{"formula": "rhombohedral molybdenum disulfide", "case": "2D sheet, layer count 3", "xc": "LDA", "cleavage energy [J/m²]": 0.28}
{"formula": "brucite-type H2NiO2", "case": "2D sheet, layer count 2", "xc": "rev-vdW-DF2", "cleavage energy [J/m²]": 0.55}
{"formula": "PbSb2Te4", "sg": "R-3m, #166", "case": "2D sheet, 1 monolayer", "xc": "LDA", "cleavage energy [J/m²]": 0.30}
{"formula": "HfS4Ti", "sg": "C2/c, #15", "case": "2D sheet, layer count 2", "xc": "r²SCAN+D3(BJ)", "cleavage energy [J/m²]": 0.40}
{"formula": "NiGa2S4", "sg": "P-3m1", "case": "sheet, 2 layers", "xc": "rev-vdW-DF2", "cleavage energy [J/m²]": 0.27}
{"formula": "arsenic triselenide", "sg": "C2/m, #12", "case": "2D sheet, 1 monolayer", "xc": "PBE+D3(BJ)", "cleavage energy [J/m²]": 0.49}
{"formula": "SSb2SeTe", "sg": "R3m, #160", "case": "2D sheet, layer count 3", "xc": "PBE+D3(BJ)", "cleavage energy [J/m²]": 0.56}
{"formula": "F2PbS2Zr", "sg": "P4mm, #99", "case": "2D sheet, 1 monolayer", "xc": "LDA", "cleavage energy [J/m²]": 0.56}